DFT results

TiV3N in P4/mmm by hybrid DFT (HSE06) (remark: doubtful: the cell and its end members may not have kept one structure) → excess enthalpy over a mechanical mixture of Pm-3m Ti₄N and Pm-3m V₄N -32.72 meV per atom